Calculated properties

At the DFT-LDA level, a neutral Sc vacancy in ScInAlN3 (P3m1) (24-atom cell) shows an average outward displacement of the defect's nearest neighbors of 0.107 angstrom and a maximum host-atom displacement of 0.124 angstrom.
At the r2SCAN meta-GGA level, a neutral vacancy in hexagonal close-packed Ti (36-atom cell) shows an average outward displacement of the defect's nearest neighbors of -0.016 angstrom and a maximum host-atom displacement of 0.045 angstrom.
At the DFT-LDA level, a neutral Mo-site vacancy (site 2 of 2) in trigonal WMoN$_2$ (P3m1, no. 156) (32-atom cell) shows an average outward displacement of the defect's nearest neighbors of 0.002 angstrom and a maximum host-atom displacement of 0.101 angstrom.
At the DFT (PBEsol) level, a neutral S-site vacancy (next to 4 Zn) in monoclinic MgHgZn$_3$S$_5$ (Cm, no. 8) (30-atom cell) shows an average outward displacement of the defect's nearest neighbors of -0.203 angstrom and a maximum host-atom displacement of 0.596 angstrom.
According to DFT (PBE), a neutral Al-site vacancy in cubic Ga$_3$AlN$_4$ (P$\bar{4}$3m, no. 215) (32-atom cell) has an average outward displacement of the defect's nearest neighbors of 0.248 angstrom and a maximum host-atom displacement of 0.248 angstrom.
At the DFT (PBEsol) level, a neutral Si-site vacancy (site 3 of 10) in monoclinic Ge$_2$Si$_5$ (Cm, no. 8) (42-atom cell) shows an average outward displacement of the defect's nearest neighbors of -0.533 angstrom and a maximum host-atom displacement of 1.892 angstrom.
According to DFT (PBEsol), a neutral As-site vacancy (site 3 of 3) in monoclinic In$_5$As$_3$Sb$_2$ (Cm, no. 8) (30-atom cell) has an average outward displacement of the defect's nearest neighbors of -0.382 angstrom and a maximum host-atom displacement of 1.140 angstrom.
According to DFT (PBE), a neutral Si vacancy (site 1 of 9) in GeSi3 (Cm) (36-atom cell) has an average outward displacement of the defect's nearest neighbors of -0.135 angstrom and a maximum host-atom displacement of 0.427 angstrom.
According to DFT (PBEsol), a neutral Br-site vacancy (next to 1 Li) in tetragonal Cs$_4$LiFeBr$_8$ (P4/mmm, no. 123) (28-atom cell) has an average outward displacement of the defect's nearest neighbors of 0.619 angstrom and a maximum host-atom displacement of 0.619 angstrom.
According to DFT (PBE), a neutral Ge vacancy (9-fold site) in Ta5Ge3 (Fmmm) (32-atom cell) has an average outward displacement of the defect's nearest neighbors of -0.096 angstrom and a maximum host-atom displacement of 0.178 angstrom.
At the DFT (PBEsol) level, a neutral O-site vacancy in MgO (54-atom cell) shows an average outward displacement of the defect's nearest neighbors of 0.012 angstrom and a maximum host-atom displacement of 0.012 angstrom.
At the rev-vdW-DF2 level, a neutral V_Hf center (3-fold site) in ordered HfS0.5Se0.5Te (P3m1) (24-atom cell) shows an average outward displacement of the defect's nearest neighbors of -0.024 angstrom and a maximum host-atom displacement of 0.687 angstrom.